Simulation summary

Q: What does r²SCAN give for sigma-5 (310)[001] symmetric tilt grain boundary in fcc Cu with Be impurity (solute concentration at the boundary of 1 atom/0.81 nm²) (remark: not checked against measurements)?
A: The E(solute at its most stable site on either fracture surface) − E(solute on a substitutional site in bulk Cu) is -0.05 eV.